First-principles data

DFT (r2SCAN) run on BaMnCoP2(1 0 0) (I-4m2, no. 119), film 3.8 angstroms in thickness finished: total magnetic moment per atom = 1.05 μB per atom
DFT-LDA run on Fe6Co(11-20) (R-3, no. 148), film 5.2 angstroms in thickness finished: total magnetic moment per atom = 2.50 μB per atom
HSE12s run on SmScSi(0 0 1) (I4/mmm, no. 139), film 7.8 angstroms in thickness finished: total magnetic moment per atom = 2.01 μB per atom
PBEsol+U+SOC run on NiC4N2H8O4 (C2/m, no. 12) finished: total magnetic moment per atom = 0.11 μB per atom